DFT results

Calculations on Cd3Hg2SSe4 (space group R3m) (-1% uniaxial strain along [0001]) with MS-PBEl yield a strain energy Es of 0.665 meV atom⁻¹ and a tension-positive uniaxial stress of -0.626 GPa. With PET-OMat-S (machine-learned potential), we obtain for PtPdLa2Ge2N2 (space group #115) (uniaxial strain ε = -1.6% along [110]) a strain energy Es of 1.823 meV atom⁻¹ and a tension-positive uniaxial stress of -2.192 GPa. With PET-MAD-S 1.6+D3(BJ) (machine-learned potential), we obtain for In4GaAlAs6 (space group Cm) (+0.8% biaxial strain in the (001) plane) a strain energy Es of 1.273 meV atom⁻¹ and a mean biaxial stress (tension positive) of 0.958 GPa. Calculations on V5Se4 (space group #87) (uniaxial strain ε = +3% along [100]) with PET-OMAD-S (machine-learned potential) yield a strain energy Es of 5.688 meV atom⁻¹ and a tension-positive uniaxial stress of 3.948 GPa. With hybrid DFT (HSE06), we obtain for rock-salt CdO (uniaxial strain ε = -3% along [001]) a strain energy Es of 5.699 meV atom⁻¹ and a tension-positive uniaxial stress of -4.777 GPa. Calculations on Si7Ge2Sn5 (space group #160) ((10-10) plane strained biaxially by -2.4%, remaining dimensions unchanged) with DFT (r2SCAN) yield a strain energy Es of 16.77 meV atom⁻¹ and a mean biaxial stress (tension positive) of -4.529 GPa. Calculations on NbKS3 (space group #38) (uniaxial strain ε = -1.2% along [001]) with optPBE-vdW (remark: doubtful: it relaxed to a cell whose proportions differ from the given one's by over 8%) yield a strain energy Es of 0.131 meV atom⁻¹ and a tension-positive uniaxial stress of -0.096 GPa. Calculations on Pb4Pt4PdNi3 (space group #107) ((100) in-plane biaxial strain of -1.5%) with PET-OMat-S (machine-learned potential) yield a strain energy Es of 1.970 meV atom⁻¹ and a mean biaxial stress (tension positive) of -1.398 GPa. With PET-OMAD-S (machine-learned potential), we obtain for Ag5Au2 (space group C2/m) (-1% biaxial strain in the (100) plane) a strain energy Es of 1.671 meV atom⁻¹ and a mean biaxial stress (tension positive) of -1.624 GPa. With r2SCAN+D3(BJ), we obtain for CS2 (space group #205) ((001) in-plane biaxial strain of -1.6%) a strain energy Es of 0.534 meV atom⁻¹ and a mean biaxial stress (tension positive) of -0.158 GPa. Calculations on hexagonal La2O3 (space group P-3m1) (+1.8% shear strain between [11-20] and [1-100]) with WC yield a strain energy Es of 0.788 meV atom⁻¹ and a τ of 0.867 GPa. With MACE-MPA-0 (machine-learned potential), we obtain for Cu2Co5Ru (space group #187) (+2.25% shear, axes [11-20] and [0001]) a strain energy Es of 1.214 meV atom⁻¹ and a τ of 1.467 GPa.